crystal	case	method	remark	1 - p (0 for a specular surface)	dρ/d(1/t) per surface in the thick-film limit [μΩ cm nm]	cross section for diffuse scattering per defect [Å²]	Δ(ρt) relative to the clean surface, per defect per nm² [μΩ cm nm]
fcc Ir(100) with one adsorbed Ir atom per cell	118 Å² surface cell	PBEsol with spin–orbit coupling + Boltzmann transport	the same calculation in r2SCAN missed its lab check	0.514	3.95	29.0	2.23